1. Y2CuO2Cl3 (P21/m), ISPIN = 1: r2SCAN+rVV10 density 4.12 g/cc, cohesive energy per atom 5.55 eV atom⁻¹
2. Ga2Al3Ge3Te4 (Pmn21): optB86b-vdW density 4.67 g/cc, electronic DOS g(EF) 0.26 per eV per atom
3. β-SrNH, (001) surface plane: r2SCAN+rVV10 E_vac − E_VBM 2.84 eV
4. Si: the Si(001) surface with 1 P and 2 H added, and 2 Si removed, structure 139c81: our DFT code (PBEsol) E_rel (start = 0) 0.49 eV
5. ThPtGaGe2 (I4mm): r2SCAN+rVV10 enthalpy of formation -0.72 eV atom⁻¹
6. La2HfSe5 (Pnma): r2SCAN volume 25.0 Å³ per atom
7. SrRh2P2 (I4/mmm), (001) surface plane: PBE surface energy per unit area 0.67 J/m2
8. LaPb2 (I41/amd): r2SCAN density 9.83 g/cc, decomposition energy (negative if stable) 1 meV per atom, cohesive energy per atom 3.84 eV atom⁻¹, electronic DOS g(EF) 0.60 per eV per atom
9. SrAgAs (P63/mmc), (10-13) surface: PBE surface energy per unit area 0.75 J/m2
10. ZnTe containing 10^20.7 Li atoms/cm³, grown at 1000 °C and anion richness 1 (0 = anion-poor, 1 = anion-rich): VASP (PBEsol with hybrid band edges) log₁₀ of the hole density in cm⁻³ 18.92, log10(compensating charge concentration [cm^-3]) 20, solid solubility as log10(atoms/cm³) 21.08, μ − μ_sat -0.0588 eV
11. CaPb2F6 (P-3): r2SCAN+rVV10 volume 14.7 Å³ per atom
12. K2MgCl4 (I4/mmm): r2SCAN net magnetization 0.00 μB/atom
13. surface with F–Si(O)–Si–Br dimers under +2% strain: PBE steric and strain contribution to the energy 0.82 eV per dimer, IE 5.87 eV
14. BaRu2GeAs (I4mm): r2SCAN net magnetization 0.00 μB/atom
15. Os4B5 (P63/mmc), compare: mixture: PBEsol PBEsol equilibrium volume 9.78 Å³ per atom, E_f (PBEsol) -0.272 eV atom⁻¹
16. CuGeI3 (P-3m1): r2SCAN+rVV10 net magnetization 0.00 μB/atom